r2SCAN gives Al6Cu5Ir (Immm) an optical reflectivity R at 450 nm of 63 %, an optical reflectivity R at 550 nm of 63 %, an optical reflectivity R at 633 nm of 64 % and an optical reflectivity R at 650 nm of 64 %. r2SCAN predicts that HfRuIrAl (F-43m) has a V/N of 15.2 Å3/atom. r2SCAN+U+rVV10 predicts that MnHgI3 (P-1) has a V/N of 38.0 Å3/atom. Measurements on LaS (Fm-3m) find a band gap of 0 eV (a metal, no gap). HSE06 gives LaS (P63/mmc) a calculated VBM–CBM gap of 0.00 eV. r2SCAN+U shifted to the HSE06 gap predicts that Mn3Na2O7 (P-1) has a long-wavelength limit of the optical refractive index n_∞ of 2.16, an optical dielectric constant of 4.65, a RI at 589 nm of 2.26, a long-wavelength birefringence of 0.283, a birefringence at a wavelength of 589 nm of 0.332 and an Abbe number of 16. r2SCAN gives Ga11Y3 (Immm) an optical reflectivity R at 450 nm of 65 %, an optical reflectivity R at 550 nm of 67 %, an optical reflectivity R at 633 nm of 68 % and an optical reflectivity R at 650 nm of 68 %. r2SCAN gives Ni2Sc2Y (P4/mbm) a ρλ product along the least favorable axis of 25.0 ×10⁻¹⁶ Ω m². r2SCAN predicts that YTiSi3 (P63/mmc) has a mean Bader basin volume V_Bader of Y of 15.3 Å^3, a mean Bader basin volume V_Bader of Ti of 10.7 Å^3 and a mean Bader basin volume V_Bader of Si of 21.4 Å^3. r2SCAN+rVV10 gives TlAgSbBr5 (C2/c) a V_zz(Tl) of 9.65 ×10²¹ V/m², an asymmetry parameter η of the Tl EFG tensor of 1, a V_zz(Ag) of -4.81 ×10²¹ V/m², an asymmetry parameter η of the Ag EFG tensor of 0.53, a V_zz(Sb) of 5.82 ×10²¹ V/m² and an asymmetry parameter η of the Sb EFG tensor of 0.93. r2SCAN+U predicts that MnCrP2O8 (P1) has a conduction-band effective mass at 2° from [11−1] of 1.3 m0, a conduction-band effective mass at 10° from [1−1−1] of 8.6 m0 and a conduction-band effective mass at 10° from [1−11] of 27 m0. r2SCAN predicts that Ni8Al2Si (C2/m) has an ε_2^inter(3 eV) of 8.2 and an ε_2^inter(5 eV) of 8.2. r2SCAN+rVV10 gives HgMgSe2 (P3m1) an electron mass m* in the basal (ab) plane of 0.083 m0 and an electron effective mass along [001] of 0.13 m0. r2SCAN predicts that NaZr2As3O12 (R-3c) has a Zr NQCC (absolute value) of 3.99 MHz, a max. NQR freq. (Zr) of 1.20 MHz, a V_zz(As) of 1.88 ×10²¹ V/m², an asymmetry parameter η of the As EFG tensor of 0.11, an As NQCC (absolute value) of 14.1 MHz and a max. NQR freq. (As) of 7.07 MHz. r2SCAN gives SnIr5Mg2B2 (P4/mbm) a real part ε_1 of the complex permittivity for 633 nm light of 7.4 and an optical dielectric constant (imaginary part, 633 nm) of 17. r2SCAN predicts that CuSi2P3 (Imm2) has a V_zz(Cu) of 3.07 ×10²¹ V/m², an asymmetry parameter η of the Cu EFG tensor of 0.39, a Cu NQCC (absolute value) of 16.3 MHz, a max. NQR freq. (Cu) of 8.35 MHz, a V_zz(Si) of -2.04 ×10²¹ V/m² and an asymmetry parameter η of the Si EFG tensor of 0.03. r2SCAN predicts that ZnPdRhLa2 (P21/m) has a V/N of 23.1 Å3/atom.